compound & symmetry & system & theory & remark & result \\
\hline
YAG (Y3Al5O12) & Ia-3d & Cd on Y's site & r²SCAN with HSE06 band edges + a polaron self-interaction correction & the host's gap may be too narrow; the carriers probably lie mostly on the host's atoms; this method missed its lab check & trap level E$_t$ − E$_v$ (0/1-) 1.44 eV; trap depth E$_c$ − E$_t$ (0/1-) 4.81 eV \\
3R-molybdenum disulfide & #160 & Li replacing Mo & r²SCAN+rVV10 with HSE06 band edges & - & trap level E$_t$ − E$_v$ (0/1-) 0.27 eV; trap depth E$_c$ − E$_t$ (0/1-) 1.16 eV; trap level E$_t$ − E$_v$ (1-/2-) 0.88 eV; trap depth E$_c$ − E$_t$ (1-/2-) 0.55 eV \\
interstitial atom of H sitting inside the free-standing GaSe monolayer & - & - & rev-vdW-DF2 & such values missed their lab check & trap level E$_t$ − E$_v$ (1+/1-) 1.18 eV; trap depth E$_c$ − E$_t$ (1+/1-) 0.69 eV; charge-state transition energy E(+1/-1) on the absolute vacuum scale -4.84 eV \\
bixbyite indium oxide & - & Pt at an interstitial site & DD-RSH-CAM & a lower state may be missing; spin-orbit coupling matters here, and is left out; less sure for a partly filled d or f shell; the host's gap may be too wide; this method missed its lab check & trap level E$_t$ − E$_v$ (4+/2+) 1.94 eV; trap depth E$_c$ − E$_t$ (4+/2+) 1.73 eV \\
an extra Ti atom in amorphous Si4O5N2 & - & mean over cells' lowest sites & HSE06 on r²SCAN geometries & not checked against measurements; a learned potential made the glass & trap level E$_t$ − E$_v$ (1+/0) 2.76 eV \\
gallium antimonide & - & K at an interstitial site & DD-RSH-CAM + a hydrogenic model with r²SCAN's band mass & an unsure finite-size correction; a lower state may be missing; spin-orbit coupling matters here, and is left out; this method missed its lab check & trap level E$_t$ − E$_v$ (1+/0) 1.01 eV; trap depth E$_c$ − E$_t$ (1+/0) 0.00 eV \\
Au_ad on free-standing ML BiOCl & - & - & rev-vdW-DF2 & a shallow level, mostly set by the cell's size; depends on the cell's size; the same atoms are lower as another defect; one charge is never the lowest in HSE06 (negative U); such values missed their lab check & trap level E$_t$ − E$_v$ (1+/0) 2.62 eV; trap depth E$_c$ − E$_t$ (1+/0) 0.13 eV; charge-state transition energy E(+1/0) on the absolute vacuum scale -5.04 eV \\
α-quartz germanium dioxide & - & B replacing Ge, N↑ − N↓ equivalent to 1 μB at q = 0 and 0 μB at q = -1 & HSE06 & - & trap level E$_t$ − E$_v$ (0/1-) 2.04 eV; trap depth E$_c$ − E$_t$ (0/1-) 3.55 eV \\
monoclinic IGZO & #10 & complex of W replacing In and antisite Ga on the Zn sublattice, cation-ordered structure, In site coordinated by 6 O, average distance 2.19 Å, total magnetic moment 1 μB for q = +3 and 2 μB for q = +2 & DD-r²SCAN & the pair isn't bound at some charges & trap level E$_t$ − E$_v$ (3+/2+) 2.80 eV; trap depth E$_c$ − E$_t$ (3+/2+) 1.29 eV \\
zinc-blende ZnS & F-43m & Ba on Zn's site & r²SCAN with HSE06 band edges & a charge may not be stable; the host's gap may be too narrow & trap level E$_t$ − E$_v$ (2+/1+) 0.07 eV; trap depth E$_c$ − E$_t$ (2+/1+) 3.31 eV \\
magnesium aluminate spinel & #227 & Ni replacing Al & DD-RSH-CAM & less sure for a partly filled d or f shell; the host's gap may be too wide; this method missed its lab check & trap level E$_t$ − E$_v$ (1+/0) 1.44 eV; trap depth E$_c$ − E$_t$ (1+/0) 7.80 eV; trap level E$_t$ − E$_v$ (0/1-) 3.35 eV; trap depth E$_c$ − E$_t$ (0/1-) 5.88 eV \\
monoclinic hafnium oxide & #14 & complex of H at an interstitial site and the Hf vacancy, N↑ − N↓ equivalent to 1 μB at q = 0 and 0 μB at q = -1 & DD-r²SCAN & - & trap level E$_t$ − E$_v$ (0/1-) 2.18 eV; trap depth E$_c$ − E$_t$ (0/1-) 4.40 eV \\
beta-silicon nitride & #176 & complex of the N vacancy and B replacing Si, N site, CN = 3 (Si), d$_{avg}$ = 1.73 Å, M = 1 μB (q = -1), 0 μB (q = -2) & r²SCAN & one charge is never the lowest (negative U); the pair isn't bound at some charges; this method missed its lab check & trap level E$_t$ − E$_v$ (1-/2-) 3.90 eV; trap depth E$_c$ − E$_t$ (1-/2-) 1.08 eV \\
tetragonal hafnium silicate & #141 & N replacing O, N↑ − N↓ equivalent to 1 μB at q = 0 and 0 μB at q = -1 & HSE06 & - & trap level E$_t$ − E$_v$ (0/1-) 2.61 eV; trap depth E$_c$ − E$_t$ (0/1-) 4.63 eV \\
luzonite Ga3AlAs4 & P-43m & H on As's site, an ordered alloy & r²SCAN with HSE06 band edges & - & trap level E$_t$ − E$_v$ (2+/0) 0.63 eV; trap depth E$_c$ − E$_t$ (2+/0) 1.05 eV; trap level E$_t$ − E$_v$ (0/2-) 1.15 eV; trap depth E$_c$ − E$_t$ (0/2-) 0.53 eV \\
cubic scandium oxide & #206 & complex of the Sc vacancy and Al replacing Sc, minimum-energy configuration at every charge state & HSE06 & the pair may not be bound; its two charges lie on unlike sites or axes; not checked against measurements & trap level E$_t$ − E$_v$ (0/3-) 1.98 eV; rate of change with pressure of E$_T$ − E$_V$ for the (0/-3) level 14 meV/GPa; pressure coefficient of the (0/-3) transition level relative to the conduction band, as depth below the CBM -6 meV/GPa \\
cubic Al$_3$GaP$_4$ & #215 & Ca replacing Al, chemically ordered alloy & r²SCAN with HSE06 band edges + a polaron self-interaction correction & not converged with the cell's size; may be too deep; this method missed its lab check & trap level E$_t$ − E$_v$ (0/1-) 0.60 eV; trap depth E$_c$ − E$_t$ (0/1-) 1.71 eV \\
germanium & - & I substitutional & G0W0 from r²SCAN + r²SCAN relaxation energies & an unsure finite-size correction; spin-orbit coupling matters here, and is left out; a charge may not be stable; not converged with the cell's size; not checked against measurements & trap level E$_t$ − E$_v$ (0/1-) 0.80 eV \\
rutile tin dioxide & #136 & Bi replacing Sn, N↑ − N↓ equivalent to 0 μB at q = +1 and 1 μB at q = 0 & HISS & this method missed its lab check & trap level E$_t$ − E$_v$ (1+/0) 3.06 eV; trap depth E$_c$ − E$_t$ (1+/0) 0.99 eV \\
hexagonal lanthanum oxide & #164 & Cu replacing La, N↑ − N↓ equivalent to 0 μB at q = 0 and 1 μB at q = -1 & HISS & it has rearranged away from the named sites; this method missed its lab check & trap level E$_t$ − E$_v$ (0/1-) 1.80 eV; trap depth E$_c$ − E$_t$ (0/1-) 4.09 eV \\
rutile magnesium fluoride & - & Se replacing F & r²SCAN with HSE06 band edges & the host's gap may be too narrow; this method missed its lab check & trap level E$_t$ − E$_v$ (1+/0) 3.83 eV; trap depth E$_c$ − E$_t$ (1+/0) 5.64 eV; trap level E$_t$ − E$_v$ (0/1-) 5.85 eV; trap depth E$_c$ − E$_t$ (0/1-) 3.61 eV \\
tetragonal zirconium silicate & #141 & F at an interstitial site & r²SCAN with HSE06 band edges & a lower state may be missing; the host's gap may be too narrow; the carriers probably lie mostly on the host's atoms; the guest may have taken a host atom's site & trap level E$_t$ − E$_v$ (1+/1-) 1.99 eV; trap depth E$_c$ − E$_t$ (1+/1-) 4.46 eV \\
gallium nitride & - & complex of Sn replacing Ga and S replacing N, net magnetization 0 μB (q = +2), 1 μB (q = +1), metastable geometry for q = +2 & HSE06 & the pair isn't bound at some charges & trap level E$_t$ − E$_v$ (2+/1+) 2.98 eV; trap depth E$_c$ − E$_t$ (2+/1+) 0.23 eV \\
added Ir atom in a-AlN & - & ensemble mean over amorphous models, lowest-energy site in each & HSE06 on r²SCAN geometries & not checked against measurements; a learned potential made the glass & trap level E$_t$ − E$_v$ (1+/0) 1.44 eV; trap level E$_t$ − E$_v$ (0/1-) 1.98 eV \\